DFT results

crystal & space group & case & method & remark & result \\
\hline
δ-Pd$_{2}$Al$_{3}$ & #164 & +3% biaxial strain in the (11-20) plane & PET-OMat-S (machine-learned potential) & - & elastic strain energy 18.60 meV atom⁻¹; mean biaxial stress (tension positive) 5.759 GPa \\
triclinic NaBH$_{8}$O$_{7}$ & #2 & +1% biaxial strain in the (001) plane & MACE-MPA-0+D3(BJ) (machine-learned potential) & - & elastic strain energy 0.232 meV atom⁻¹; mean biaxial stress (tension positive) 0.439 GPa \\
rhombohedral Ti$_{4}$CrC$_{5}$ & #166 & -1.5% biaxial strain in the (0001) plane & MACE-MPA-0 (machine-learned potential) & - & elastic strain energy 7.926 meV atom⁻¹; mean biaxial stress (tension positive) -8.922 GPa \\
monoclinic Pb$_{3}$Sn$_{3}$S$_{5}$Se & #8 & -4.5% biaxial strain in the (001) plane, other dimensions held & PET-OMat-S (machine-learned potential) & doubtful: the cells may differ in a second way, such as a distortion that only some of them made, so their differences needn't come from the stated change & elastic strain energy 45.80 meV atom⁻¹ \\
trigonal WMoN$_{2}$ & #156 & -1.2% biaxial strain in the (0001) plane & PET-MAD-S 1.6 (machine-learned potential) & - & elastic strain energy 1.980 meV atom⁻¹; mean biaxial stress (tension positive) -2.220 GPa \\
cubic germanium(IV) nitride (Ge$_{3}$N$_{4}$) & #220 & -1.5% biaxial strain in the (111) plane & GGA-PBEsol & - & elastic strain energy 7.155 meV atom⁻¹; mean biaxial stress (tension positive) -6.877 GPa \\
PdAuSn8 & C222 & +1.5% uniaxial strain along [010] & MACE-MPA-0 (machine-learned potential) & - & elastic strain energy 0.732 meV atom⁻¹; σ (uniaxial, tension positive) 0.615 GPa \\
tetragonal W$_{2}$Si$_{3}$C$_{5}$ & #119 & -3% biaxial strain in the (001) plane & r²SCAN & doubtful & elastic strain energy 25.87 meV atom⁻¹ \\
monoclinic Mo$_{4}$Re & #12 & +1% biaxial strain in the (001) plane & GGA-PBEsol & doubtful & elastic strain energy 3.998 meV atom⁻¹ \\
ReO3-type tungstic oxide & - & +0.5% biaxial strain in the (001) plane & GGA-PBEsol & - & elastic strain energy 1.314 meV atom⁻¹; mean biaxial stress (tension positive) 3.314 GPa \\
cubic Cu$_{4}$ICl$_{3}$ & #215 & -1% biaxial strain in the (111) plane & MACE-MPA-0 (machine-learned potential) & - & elastic strain energy 0.836 meV atom⁻¹; mean biaxial stress (tension positive) -0.600 GPa \\
trigonal Co$_{3}$Cu$_{2}$ & #164 & +3.6% uniaxial strain along [0001], other dimensions held & MACE-MPA-0 (machine-learned potential) & - & elastic strain energy 12.60 meV atom⁻¹; σ (uniaxial, tension positive) 9.390 GPa \\
wurtzite CuCl & P63mc & -2% uniaxial strain along [1-100] & PET-OMat-S+D3(BJ) (machine-learned potential) & - & elastic strain energy 0.519 meV atom⁻¹; σ (uniaxial, tension positive) -0.419 GPa \\
TiWO5 & Pmn21 & +3.6% shear strain between [100] and [001] & GGA-PBEsol & - & elastic strain energy 0.959 meV atom⁻¹; τ 0.662 GPa \\
rock-salt SnTe & Fm-3m & -3% biaxial strain in the (001) plane & SevenNet-0 (machine-learned potential) & - & elastic strain energy 22.96 meV atom⁻¹; mean biaxial stress (tension positive) -3.805 GPa \\
Zn2SSe & P3m1 & +3% biaxial strain in the (0001) plane & r²SCAN & - & elastic strain energy 16.11 meV atom⁻¹; mean biaxial stress (tension positive) 3.847 GPa \\
RuLaSr$_{2}$O$_{6}$ & R$\bar{3}$, rhombohedral & biaxial ε$_{∥}$ = +1.5%, (11$\bar{2}$0) plane & MACE-MPA-0 (machine-learned potential) & - & elastic strain energy 3.634 meV atom⁻¹; mean biaxial stress (tension positive) 2.508 GPa \\
trigonal ScAlN$_{2}$ & #156 & +1.5% biaxial strain in the (0001) plane & PET-OMAD-S (machine-learned potential) & - & elastic strain energy 3.304 meV atom⁻¹; mean biaxial stress (tension positive) 2.489 GPa \\
Zn3InGaO6 & R3m & +3.6% biaxial strain in the (0001) plane & GGA-PBEsol & - & elastic strain energy 21.92 meV atom⁻¹; mean biaxial stress (tension positive) 7.891 GPa \\
molybdic oxide (MoO$_{3}$) & - & atomically thin sheet, +0.5% uniaxial strain in its plane, at right angles to a shortest lattice vector & GGA-PBE & - & elastic strain energy 0.052 meV atom⁻¹; 2D uniaxial stress σ (positive in tension) 0.396 N/m \\
rhombohedral zinc germanium dinitride (ZnGeN$_{2}$) & #160 & +1.5% shear strain between [11-20] and [1-100] & GGA-PBE & - & elastic strain energy 0.625 meV atom⁻¹; τ 1.149 GPa \\
orthorhombic aluminium niobate (AlNbO$_{4}$) & #30 & -2.25% biaxial strain in the (100) plane & GGA-PBE & - & elastic strain energy 12.88 meV atom⁻¹; mean biaxial stress (tension positive) -9.150 GPa \\
rhombohedral Mg$_{2}$TiSiO$_{6}$ & #146 & -3% uniaxial strain along [1-100], other dimensions held & PET-MAD-S 1.6 (machine-learned potential) & - & elastic strain energy 10.85 meV atom⁻¹; σ (uniaxial, tension positive) -12.57 GPa \\
trigonal Sn$_{3}$SiGe$_{4}$ & #156 & +0.5% biaxial strain in the (0001) plane & GFN1-xTB (tight binding) & - & elastic strain energy 0.524 meV atom⁻¹; mean biaxial stress (tension positive) 0.582 GPa \\
trigonal ZrSn$_{3}$S$_{4}$Se$_{4}$ & #156 & +1.2% biaxial strain in the (0001) plane & PBE+D3(BJ) & - & elastic strain energy 2.626 meV atom⁻¹; mean biaxial stress (tension positive) 1.571 GPa \\
HfTaSe$_{4}$ & - & atomically thin sheet, -2% biaxial strain in its plane & PET-OMat-S (machine-learned potential) & - & elastic strain energy 8.416 meV atom⁻¹; avg. in-plane σ$_{2D}$ (tension > 0) -1.831 N/m \\
trigonal PbSbAsO$_{6}$ & #149 & -1.2% biaxial strain in the (0001) plane & PET-OMAD-S (machine-learned potential) & - & elastic strain energy 3.593 meV atom⁻¹; mean biaxial stress (tension positive) -3.486 GPa \\
tetragonal Tb$_{2}$BiO$_{2}$ & #139 & -3% biaxial strain in the (100) plane & PET-OMat-S (machine-learned potential) & - & elastic strain energy 14.75 meV atom⁻¹; mean biaxial stress (tension positive) -3.979 GPa \\
gamma-indium(II) selenide & #160 & +1% uniaxial strain along [11-20] & PBE+D3(BJ) & - & elastic strain energy 0.460 meV atom⁻¹; σ (uniaxial, tension positive) 0.516 GPa \\
rhombohedral V$_{3}$MoO$_{6}$ & #146 & +1.6% biaxial strain in the (0001) plane & PET-OMat-S (machine-learned potential) & - & elastic strain energy 4.923 meV atom⁻¹; mean biaxial stress (tension positive) 4.389 GPa \\
orthorhombic BST 50/50 (BaSrTi$_{2}$O$_{6}$) & #44 & +1.2% biaxial strain in the (010) plane & MACE-MPA-0 (machine-learned potential) & - & elastic strain energy 1.787 meV atom⁻¹; mean biaxial stress (tension positive) 1.748 GPa \\
Au10SnBi & C2 & +0.8% uniaxial strain along [100] & MACE-MPA-0 (machine-learned potential) & - & elastic strain energy 0.102 meV atom⁻¹; σ (uniaxial, tension positive) 0.207 GPa \\